First-principles data

Q: What does PBE0-D3(BJ)//ωB97X-D3(BJ) give for the gas-phase ion-pair formation e⁻ + Ir(C5Me5)(C2H4)2 → Ir(C5Me5)(C2H4)⁻ + C2H4⁺ + e⁻ (remark: not checked against measurements)?
A: The thermodynamic energy threshold E_thr at 0 K is 11.77 eV.

Task: estimate the RPBE//rev-vdW-DF2 result for the reaction Ir(acac)3* → Ir(CH3C(O)CC(CH3)O)(acac)2* + H* on Ir(111) precovered with 1.2 acac per nm² (1.61 nm² cell, acac: acetylacetonate) (remark: the reactant is unbound in this method, so this means little).
Answer: forward barrier Ea,fwd, referenced to the adsorbed reactant 0.35 eV

Task: estimate the HSE06 ΔSCF on r2SCAN+rVV10 geometries result for an O atom (in C3H9HfO3; bonded to C and Hf; accepting an H bond from O; one of 3 alike) of the adsorbed product of the step O-H* + Hf(OMe)4 → O-Hf(OMe)3* + MeOH on α-cristobalite SiO2(101) with 4.9 single silanols per nm² (coverage 0.61 per nm²) (remark: its lab check passed, but had no case like this; the product may have lower forms).
Answer: oxygen 1s ionisation energy referred to the adsorbate-free surface's vacuum level after calibration against a single measured line 537.19 eV and oxygen 1s core-electron binding energy shift (ΔCEBE) from the same level in the substrate -0.76 eV

Q: What does r2SCAN+rVV10 give for the removal of one surface atom as SiBr(g) on initially clean Si(100)-p(2×2) with buckled dimers after adsorption of 1.7 Br atoms per nm² (1.18 nm² slab cell) (remark: not checked against measurements; an upper bound)?
A: The E_rem, lowest value among the sites found, any ligands sourced from the surface is 5.96 eV.

Q: What does transition-state theory on optB88-vdW//r2SCAN+rVV10 give for (dimethylamino)trimethylsilane adsorbed on TiN(111), with a full layer of NH in the places of the next N (0.93 nm² cell, gas at 10 Pa) (remark: not checked against measurements)?
A: The log10 of the equilibrium fractional coverage by the intact molecule at 250 °C, ignoring reactions is -6.8.

Q: What does HSE06 (partly with r2SCAN force constants) + T-matrix and Boltzmann transport give for O on P's site in zinc-blende GaP (F-43m) (charge -1, no free-carrier scattering, 1e20 defects/cm³) (remark: the same calculation in r2SCAN missed its lab check on dopants that give free carriers; the defect's scattering is probably a little low; from a small supercell, whose images affect the defect strongly)?
A: The lattice thermal conductivity at room temperature with defect scattering from force-constant changes only is 35.4 W/(m·K).

Task: estimate the r²SCAN result for interstitial La in amorphous TaN (starting positions at the largest voids, after relaxation, mean over sites) (remark: not checked against measurements; a learned potential made the glass).
Answer: dissolution energy relative to bulk La -0.23 eV

Task: estimate the LAK on r2SCAN geometries result for an O atom (bonded to 1 Ga and 3 Zn; 3.63 Å from the defect) at an O vacancy (charge +2; the missing O was bonded to 1 Ga and 2 Zn; nearest metals Zn at 2.2 Å, Ga at 2.3 Å, Zn at 2.5 Å, Zn at 3.1 Å and Ga at 3.7 Å) in InGaZnO₄ in a low-density amorphous state at 5.53 g/cm³ (remark: such values missed their lab check; a learned potential made the glass).
Answer: ¹⁷O quadrupole coupling constant (C_Q) 1.74 MHz

Q: What does HSE06-D3(BJ)//r2SCAN+rVV10 give for the reaction Ga* + F* + SiCl4(g) → GaCl* + SiFCl3(g) at a top Ga atom (originally bonded to 5 F) on amorphous GaF3 (1.39 nm² cell) (remark: not checked against measurements; one site of one small amorphous model)?
A: The energy change on ligand uptake is -0.89 eV.

Q: What does HSE06 on r2SCAN+rVV10 geometries give for Ce substituting for Al at the 180° domain wall on (112̄0) in wurtzite AlN (armchair inversion domain wall, charge state q = +1, areal defect density 1/(107 Å²), flat-wall motion) (remark: not checked against measurements; uncorrected for its images' field, which can attract the wall)?
A: The domain-wall step barrier through the defect, easier direction is 1.561 eV, the energy barrier for the domain wall to step through the defect in the harder direction is 1.561 eV, the Ea for domain-wall motion past the defect (overall, easy direction) is 2.092 eV and the overall activation energy for the domain wall to cross the defect, harder direction is 2.131 eV.

Task: estimate the r²SCAN result for a Zn atom (neighbours O at 1.91, 1.94 and 1.96 Å; nearest metal Zn at 2.82 Å; 1.89 Å from the defect) at an O vacancy (charge +1; the missing O was bonded to 2 In and 2 Zn; nearest metals Zn at 1.8 Å, Zn at 1.9 Å, In at 2.2 Å, In at 2.6 Å and Ga at 3.3 Å) in amorphous In-Ga-Zn oxide (In:Ga:Zn = 2:1:2) (remark: a learned potential made the glass; it may ionize in a larger cell; this form is never the stable one in HSE06).
Answer: l = 0 component of the spin population in the atom's PAW augmentation sphere 0.034 electrons, atomic p spin population (PAW sphere) 0.040 electrons and d-projected spin population within the atomic PAW sphere 0.012 electrons

Q: What does binary-encounter-Bethe (BEB) theory on Hartree-Fock orbitals with an ωB97M-V threshold give for gaseous iPrOH (name: isopropanol) (remark: not checked against measurements)?
A: The electron collisional ionisation rate coefficient in a Maxwellian plasma with kT_e = 2 eV is 1.1e-16 m³/s, the electron collisional ionisation rate coefficient in a Maxwellian plasma with kT_e = 3 eV is 1.2e-15 m³/s, the electron collisional ionisation rate coefficient in a Maxwellian plasma with kT_e = 5 eV is 9.3e-15 m³/s and the electron collisional ionisation rate coefficient in a Maxwellian plasma with kT_e = 10 eV is 5.7e-14 m³/s.

Task: estimate the harmonic transition-state theory on RPBE//rev-vdW-DF2 result for the reaction Co(Cp)* → Co* + (Cp)* on Co(0001) (remark: the saddle has no imaginary mode on a rigid slab).
Answer: base-10 logarithm of the forward reaction rate constant in s⁻¹ at 200 °C -0.3, base-10 logarithm of the forward reaction rate constant in s⁻¹ at 300 °C 1.8, base-10 logarithm of the forward reaction rate constant in s⁻¹ at 400 °C 3.3 and log10 of the reverse reaction rate per site in s⁻¹ at unit coverages and 300 °C 8.1

Q: What does ωB97M-V//ωB97X-D3(BJ) give for the gas-phase dissociation MgEt(OH)⁻ → Mg(OH)⁻ + C2H5 (remark: not checked against measurements)?
A: The energy of dissociation at 0 K is 1.40 eV.

Q: What does DFT-LDA give for Mg/Ti co-substituted AlN in the layered hexagonal phase, kept flat, with cation-site fractions of 8.33% and 8.33%, respectively (stress-free, Al₄₀Mg₄Ti₄N₄₈ SQS supercell, one configuration) (remark: not checked against measurements)?
A: The a is 3.310 angstrom and the c-axis lattice constant is 4.128 angstrom.

Task: estimate the PBEsol ΔSCF on r2SCAN+rVV10 geometries result for a surface Ru atom (bonded to H and 9 Ru, and to Si of the adsorbate; 0.1 Å above the adsorbate-free surface's top heavy atom; one of 3 alike) beside reacted SiH3Cl (split into ClSi (on Ru) and 3 × H (on Ru)) on Ru(0001) (clean surface) (θ = 0.99 nm⁻²) (remark: its lab check passed, but had no case like this; other products may be lower).
Answer: BE(Ru 3d5/2) relative to the Fermi edge with single-line experimental calibration 279.61 eV and ruthenium 3d5/2 core-electron binding energy shift (ΔCEBE) from the same level in the substrate -0.38 eV